Simulation summary

r2SCAN meta-GGA predicts that a Ga atom (bonded to 4 O; 3.09 Å from the defect) at interstitial H (charge -1; as H on metal; nearest metals Ga at 1.6 Å, Zn at 2.3 Å, Zn at 2.5 Å, In at 3.1 Å and Ga at 3.1 Å) in amorphous InGaZnO₄ quenched at 270 K/ps (remark: not checked against measurements; a learned potential made the glass; usually not the lowest form at this charge; without the cell's charged background, about 0.2 eV higher per unit of positive charge; with the core hole its sign may differ) has an initial-state contribution to the Ga 1s binding energy shift from the average over Ga atoms in the defect-free film of 0.01 eV and an initial-state ΔBE(Ga 1s) vs. the same atom without the defect of -0.26 eV.